First-principles data

Formula	System	Theory	Remark	Local magnetic moment on the Pb atom from Hirshfeld partitioning [μB]	Total spin magnetic moment [μB]
1T-HfS2 monolayer, free-standing, with one top-side S point vacancy and one Pb atom	adatom binding site reached from the lower side	r2SCAN+rVV10	the spin state depends on the k-mesh	0.00	0.0